Calculated properties

A phosphorus substitutional on carbon complexed with a vanadium substitutional on silicon in 4H-SiC (4H polytype, charge +1, spin 1/2, on the quasi-cubic site of C and the quasi-cubic site of Si, about Cs symmetry, nucleus: C with 4 Si at 1.86 to 1.89 Å, 4.03 Å from the atom with the most spin, mean of 2 alike) was studied in HSE06, where its A$_{iso}$(¹³C) equals 6.78 MHz, its dipolar ¹³C hyperfine coupling constant T (A∥ = a$_{iso}$ + 2T) equals 0.93 MHz, its net spin within the atom's Voronoi cell equals 0.007 electrons, its s-projected spin magnetization within the atom's PAW sphere equals 0.001 electrons and its p-orbital spin population in the atom's PAW sphere equals 0.004 electrons.

Within r²SCAN ΔSCF on r²SCAN+rVV10 geometries, a C atom (in CH3; bonded to 3 H, and to Ga of the surface) of reacted GaMe3 (split into C2H6Ga (on As) and CH3 (on Ga)) on bare (110) face of In$_{0.5}$Ga$_{0.5}$As (0.69 nm⁻² coverage) (remark: not checked against measurements; the alloy is an ordered stand-in; other products may be lower) is found to have a C 1s binding energy shift with respect to C bound to 3 H and one Ga in gaseous trimethylgallium of -1.64 eV, an initial-state term of the C 1s core-level shift versus C with 3 H and Ga neighbours in GaMe3 vapour of 0.41 eV and a final-state part of the C 1s binding-energy shift vs. C bonded to 3 H and Ga in gas-phase TMGa of -2.05 eV.

the formation of Pt(SiH$_{3}$)$_{2}$(CH$_{3}$)$_{2}$(CO)$_{2}$ from Pt(CH$_{3}$)$_{2}$(CO)$_{2}$ and Si$_{2}$H$_{6}$ by gas-phase oxidative addition was studied in PW6B95-D3(BJ)//ωB97X-D3(BJ) (remark: the same calculation in ωB97M-V missed its lab check on activation energies), where its ΔH‡(298 K) relative to separated reactants on the singlet surface equals 81.6 kJ mol⁻¹.

interstitial O near the Al$_{2}$O$_{3}$/GaN(0001) interface (3.8 Å from interface 1 into the amorphous Al$_{2}$O$_{3}$, Ga-polar (0001) GaN/Al$_{2}$O$_{3}$, 2 Al + 1 O neighbours in charge state 0, 3 Al in charge state -2) was studied in HSE06 (remark: one site in one model; a metastable level; this method missed its lab check), where its (-1/-2) charge transition level above the a-Al$_{2}$O$_{3}$ VBM equals 1.52 eV and its E$_{c}$ − E(-1/-2), amorphous Al$_{2}$O$_{3}$ equals 3.92 eV.

Within G0W0@ωB97X-D3(BJ)//ωB97X-D3(BJ), gaseous LaCl2(NCO) (name: dichloro(isocyanato)lanthanum) (remark: not checked against measurements) is found to have a vertical ionization energy from occupied level 1 (counted from the HOMO, degenerate levels as one) of 10.8 eV, a vertical ionization energy from occupied level 2 (counted from the HOMO, degenerate levels as one) of 11.5 eV, a vertical ionization energy from occupied level 3 (counted from the HOMO, degenerate levels as one) of 11.8 eV, a vertical ionization energy from occupied level 4 (counted from the HOMO, degenerate levels as one) of 12.1 eV, a vertical ionization energy from occupied level 5 (counted from the HOMO, degenerate levels as one) of 12.3 eV and a vertical ionization energy from occupied level 6 (counted from the HOMO, degenerate levels as one) of 15.1 eV.

Within HSE06, O interstitial defect in the vicinity of the monoclinic HfO$_{2}$(001)/a-SiO$_{2}$ interface (interface 2, 5.2 Å into a-SiO$_{2}$, charge +1: bonded to 1 O + 2 Si, charge -2: bonded to 2 Si) (remark: one site in one model; a metastable level; the defect moves or rebonds away from this site; not converged with the cell's size; this method missed its lab check) is found to have a (-1/-2) charge transition level above the VBM of monoclinic HfO$_{2}$ of 1.88 eV, a thermodynamic transition level (-1/-2) below the monoclinic HfO$_{2}$ CBM of 3.81 eV, a (-1/-2) charge transition level above the a-SiO$_{2}$ VBM of 2.48 eV and an E$_{c}$ − E(-1/-2), amorphous SiO$_{2}$ of 4.99 eV.

Within transition-state theory on r²SCAN+rVV10, the reaction Ti-O + H2 → Ti-H + H-O of one molecule with one Ti-O bond in a-SrTiO$_{3}$ (one site chosen for a low-lying TS, bond length 1.98 Å, attacked Ti neighbors: 5 O, leaving O neighbors: 3 Ti + 1 Sr, angles to the bond: 96°, 107°, 156°) (remark: not checked against measurements; a learned potential made the glass; other bonds change too; reducing the cations instead may be far more favourable; includes the molecule's move from another atom, where it may react more easily; the attacked bond doesn't fully break; no tunnelling or back reaction) is found to have a log10 of the pre-exponential factor in s⁻¹ at 25 °C, including the zero-point contribution of 14.0, a log10 of the pre-exponential factor in s⁻¹ at 400 °C, including the zero-point contribution of 13.2 and a log10 of the pre-exponential factor in s⁻¹ at 900 °C, including the zero-point contribution of 13.0.

Within r²SCAN+rVV10, the etch step (*N)SiF3 + HF(g) + H2O(g) → *NH + H2O(g) + SiF4(g) (HF breaking the last Si-N back bond, with H2O as the proton's relay; once the site has reacted with 2 HF) on OH/NH-terminated β-Si$_{3}$N$_{4}$(0001) (6.0 OH/nm², 6.0 NH/nm²) (periodic slab with a lateral area of 1.50 nm²) (remark: this method missed its lab check on barriers; the adsorbed state has already changed a bond; the reference surface relaxed to a lower form; the surface is metastable, as it has a lower form) is found to have an energy barrier from the adsorbed reactants to the transition state of 1.32 eV.

Within PBEsol ΔSCF on r²SCAN+rVV10 geometries, a Ga atom (in C4H10Ga; bonded to 2 C, and to Ge of the surface) of reacted GaEt3 (split into C4H10Ga (on Ge) and C2H5 (on Si)) on bare Si0.5Ge0.5(100), with buckled dimers (p(2×2)) (coverage 0.82 per nm²) (remark: its lab check passed, but had no case like this; one random arrangement of the alloy; its calibration, in a metal, may not carry over; other products may be lower) is found to have a Ga 2p3/2 core-level binding energy (CLBE, from the surface's pre-adsorption vacuum level, aligned to one measured peak) of 1121.72 eV.

The band of the O-H stretch of weakly hydrogen-bonded OH bonded to Al (4 modes per cell) at the reacting site before the step O-H* + HfCl4 → O-HfCl3* + HCl on (10$\bar{1}$0) surface of AlN with one OH group bonded to each outermost aluminum and one hydrogen atom to each outermost nitrogen (lateral cell size 0.9 nm²) was studied in PBEsol, where its mean bond distance of the stretching bonds equals 0.977 Å.

An O atom (bonded to 1 In and 2 Ga; 3.89 Å from the defect) at an O vacancy holding one H (charge -1; as H on metal; the missing O was bonded to 4 In; nearest metals In at 2.1 Å, In at 2.2 Å, In at 2.3 Å, In at 2.4 Å and Ga at 2.7 Å) in amorphous In-Ga-O with In:Ga = 2:1 was studied in r2SCAN (remark: such values missed their lab check; a learned potential made the glass; it may ionize in a larger cell; metals trap two of the electrons, and in HSE06 such forms are almost never as stable as charge +1), where its C_Q (e²qQ/h) of ¹⁷O equals 4.44 MHz and its η (EFG) equals 0.34.

Within r2SCAN, a nitrogen substitutional on selenium complexed with a phosphorus substitutional on selenium in 2H-WSe$_{2}$ (2H polytype, at the measured lattice, charge 0, C1 symmetry, local vibrational mode: the highest of 7) is found to have a harmonic frequency of 609 cm⁻¹ and a localised-mode wavenumber in the harmonic approximation for ¹⁵N rather than ¹⁴N on the defect's N site of 589 cm⁻¹.

A rhodium substitutional on aluminum in Al$_{2}$SbAs (No. 115) (alloy with an ordered atomic arrangement) was studied in G0W0 from r²SCAN + r²SCAN+rVV10 relaxation energies (remark: spin-orbit coupling matters here, and is left out; less sure for a partly filled d or f shell; a charge may not be stable; not converged with the cell's size; not checked against measurements), where its double donor level (1+/2+) above E$_{v}$ equals -0.03 eV.

the reaction Ni(CH2CHCH2)(Cp)* → Ni(cyclo[CCHCHCHCH])(CH2CHCH2)* + H* on Ni/Si-terminated NiSi(111) precovered with 1.9 (Cp) per nm² (simulation cell of 1.54 nm² in the surface plane) was studied in optB88-vdW//rev-vdW-DF2 (remark: the same calculation in rev-vdW-DF2 missed its lab check on clean surfaces' barriers), where its transition-state energy relative to the adsorbed reactant equals 1.34 eV and its E$_{TS}$ − E(gas-phase reactant) equals -0.83 eV.

Lanthanum diffusion via vacancies in ScAl (No. 221) (Sc-site substitutional–vacancy pair, vacancy also on the Sc site) was studied in PBEsol on r²SCAN geometries (remark: not checked against measurements; may not be converged with the cell's size), where its solute–vacancy binding enthalpy at 0 K (positive when the pair is bound) equals 0.23 eV.

A surface O atom (bonded to Ga and In; 1.2 Å below the adsorbate-free surface's top heavy atom) beside the adsorbed product of the step O-H* + O-AlMe(OiPr)* → (O)2Al(OiPr)* + CH4 (earlier: AlMe2(OiPr) monomer binds at O-H and loses Me as CH4) on amorphous InGaZnO4 with 6.9 OH per nm² (coverage 0.86 per nm²) was studied in r²SCAN on r²SCAN+rVV10 geometries (remark: one small patch, and a learned potential made the glass; the surface is metastable, as it has a lower form; the product may have lower forms), where its ground-state q$_{Bader}$(O) equals -1.23 e and its Bader charge on core-ionised O, counting the hole's positive charge equals -0.75 e.

A scandium substitutional on beryllium in bromellite (BeO) was studied in r2SCAN (remark: the spin is unsure), where its unpaired-spin count for q = +1 equals 0.0, its unpaired-spin count for q = 0 equals 1, its unpaired-spin count for q = -1 equals 2, its unpaired-spin count for q = -2 equals 1, its unpaired-spin count for q = -3 equals 0.0 and its Sc site-projected magnetic moment inside the PAW augmentation sphere, defect charge 0 equals 0.76 μB.

a bilayer of HfSSe (Se-Hf-S from the bottom) on SnS2 in AbC BcA stacking (sites lettered from the bottom, anions in capitals, strained to a common lattice) was studied in rev-vdW-DF2 with spin-orbit coupling (remark: not checked against measurements), where its calculated energy gap equals 0.36 eV.

Within ωB97M-V//ωB97X-D3(BJ), the gas-phase ligand exchange TiCpCl3 + AlCl3 → TiCl4 + AlCpCl2 (remark: not checked against measurements) is found to have a 298 K reaction enthalpy of 85.5 kJ mol⁻¹, a Gibbs free energy change for the reaction at 100 °C and 1 bar of 85.1 kJ mol⁻¹, a Gibbs free energy change for the reaction at 200 °C and 1 bar of 85.2 kJ mol⁻¹, a Gibbs free energy change for the reaction at 300 °C and 1 bar of 85.2 kJ mol⁻¹ and a Gibbs free energy change for the reaction at 400 °C and 1 bar of 85.2 kJ mol⁻¹.

An O atom (bonded to 3 Ga at 1.86 to 1.95 Å) in amorphous Ga2O3 (defect-free, quenched sample 8) was studied in HSE06 on r²SCAN geometries (remark: such values missed their lab check; a learned potential made the glass), where its C_Q (e²qQ/h) of ¹⁷O equals 6.39 MHz.

An aluminum substitutional on zirconium complexed with hydrogen at an interstitial site in HfZrO$_{4}$ (No. 7) (total spin moment of 1 μB in the -1 charge state and 0 μB in the -2 charge state, with a metastable structure in the -1 charge state) was studied in r2SCAN (remark: one charge is never the lowest (negative U); such values missed their lab check), where its Franck–Condon energy E$_{FC}$ in final charge state -1, from the ground-state geometry of initial charge state -2 equals 1.60 eV, its S$_{HR}$ in charge state -1, from the geometry of charge state -2 equals 61, its effective harmonic phonon energy of the q = -1 potential energy curve in the -1/-2 configuration coordinate diagram equals 23 meV, its Franck–Condon energy E$_{FC}$ in final charge state -2, from the ground-state geometry of initial charge state -1 equals 2.27 eV, its S$_{HR}$ in charge state -2, from the geometry of charge state -1 equals 70 and its effective harmonic phonon energy of the q = -2 potential energy curve in the -1/-2 configuration coordinate diagram equals 30 meV.

An osmium substitutional on copper in CuAl$_{2}$ (No. 140) was studied in RPBE on r²SCAN geometries (remark: not checked against measurements), where its solution energy of Os relative to bulk Os and bulk Cu equals -0.43 eV.

An O atom (bonded to 1 In and 2 Ga; 3.55 Å from the defect) at an O vacancy (charge +2; the missing O was bonded to 3 In and 1 Ga; nearest metals In at 2.4 Å, In at 2.5 Å, Ga at 2.7 Å, In at 2.7 Å and Ga at 3.2 Å) in amorphous In-Ga-O with In:Ga = 1:1 was studied in HSE06 on r²SCAN geometries (remark: such values missed their lab check; a learned potential made the glass; the structure isn't a minimum in HSE06), where its C_Q (e²qQ/h) of ¹⁷O equals 5.29 MHz.

An O atom (bonded to 3 In and 1 Zn; 3.36 Å from the defect) at an O vacancy holding two H (charge 0; as two H on metals; the missing O was bonded to 4 In; nearest metals In at 2.1 Å, In at 2.2 Å, In at 2.5 Å, In at 2.5 Å and Ga at 3.6 Å) in amorphous In-Ga-Zn oxide (In:Ga:Zn = 3:1:2) was studied in LAK on r²SCAN geometries (remark: such values missed their lab check; a learned potential made the glass), where its C_Q (e²qQ/h) of ¹⁷O equals -2.30 MHz.

atomic I adsorbed on Ir(111) precovered with 1.9 hfac per nm² (1.61 nm² cell, hfac: hexafluoroacetylacetonate) was studied in rev-vdW-DF2 (remark: this method missed its lab check on clean surfaces), where its adsorption energy E$_{ads}$ (negative = bound) equals -3.03 eV.

V_O in a-In$_{2}$O$_{3}$ (180-atom supercell, sample 3, E$_{F}$ at the CBM, referenced to ½O$_{2}$) was studied in HISS (remark: a learned potential made the glass; not checked against measurements), where its lowest defect formation energy over all sites, charge state +2 equals 2.24 eV.

the gas-phase oxidative addition IrCl3 + CH4 → IrH(CH3)Cl3 was studied in transition-state theory with Eckart tunneling on ωB97M-V//ωB97X-D3(BJ) (remark: this method missed its lab check on rates; part of the path wasn't followed, so the barrier may be higher; needs a change of spin, so may be far slower; may be far slower at low pressure; strong spin-orbit coupling is left out), where its base-10 logarithm of the probability of reaction per collision on the triplet surface at 100 °C in the high-pressure limit equals -8.9, its base-10 logarithm of the probability of reaction per collision on the triplet surface at 200 °C in the high-pressure limit equals -7.8, its base-10 logarithm of the probability of reaction per collision on the triplet surface at 300 °C in the high-pressure limit equals -7.1 and its base-10 logarithm of the probability of reaction per collision on the triplet surface at 400 °C in the high-pressure limit equals -6.5.

Within PBEsol on HSE06 geometries, a lanthanum substitutional on zirconium complexed with a nitrogen substitutional on oxygen in ZrSiO$_{4}$ (No. 141) (0 charge state, spin-1, near-Cs symmetry) (remark: such values missed their lab check; the ground state is unsure; not corrected for spin contamination) is found to have an axial ZFS D$_{SS}$ from the spin-spin interaction alone of 34775 MHz and a spin-spin ZFS parameter abs(E$_{SS}$) of 270 MHz.

substitutional N on an O site near the amorphous Al$_{2}$O$_{3}$/amorphous InGa$_{3}$Zn$_{2}$O$_{8}$ interface (1.2 Å from interface 1 in a-Al$_{2}$O$_{3}$, coordinated by 2 Al and 1 Ga) was studied in TASK (remark: one site in one model; shallow levels aren't counted; includes a wider rearrangement of the stack; a charge that is stable in HSE06 wasn't tried in r2SCAN), where its stable charge state at the a-InGa$_{3}$Zn$_{2}$O$_{8}$ VBM equals 4 e and its stable charge state with the Fermi level at the conduction band minimum of a-InGa$_{3}$Zn$_{2}$O$_{8}$ equals -1 e.

A carbon substitutional on indium in InP (off-centre C configuration, q = -1, n$_{def}$ = 1 × 10^20 cm^-3, phonon–electron scattering omitted) was studied in HSE06 (partly with r²SCAN force constants) + T-matrix and Boltzmann transport (remark: the same calculation in r2SCAN missed its lab check on dopants that give free carriers; rough, as its electronic state depends on the k-points), where its κ$_{L}$ (300 K, defect mass perturbation only) equals 36.9 W m-1 K-1.

Within PBEsol on rescaled r²SCAN geometries, a free-standing 0.71 nm thick (111) film of Ag (No. 225) (3 atomic layers thick, top surface covered by an ordered chlorine overlayer at 6.9 atoms nm⁻², T = 300 K, current ∥ [1$\bar{2}$1]) (remark: not checked against measurements; the adsorbed atoms are so close that they probably repel and overlap) is found to have a width-normalised Sharvin conductance G$_{Sh}$/W of 7.53 G₀/nm, a ballistic conductance per unit cross-sectional area of 0.831 ×10¹⁵ S/m², a ballistic conductance per unit area relative to bulk of 0.939, a conductivity relative to bulk at the same constant relaxation time of 0.585 and a ballistic conductance normalized to the clean-film value in the same crystallographic direction of 0.895.

Within PBEsol + harmonic transition-state theory on rescaled r²SCAN geometries and vibrations, Ar migration by the interstitial mechanism in Mo3Si (Pm-3n) (under 1 bar of Ar, as if the solution stayed dilute and no compound formed) (remark: not checked against measurements; the small cell strains the interstitial, raising its energy) is found to have a common logarithm of the permeability coefficient in atoms per metre per second at 100 °C of -167.3, a common logarithm of the permeability coefficient in atoms per metre per second at 400 °C of -86.1 and a common logarithm of the permeability coefficient in atoms per metre per second at 800 °C of -48.4.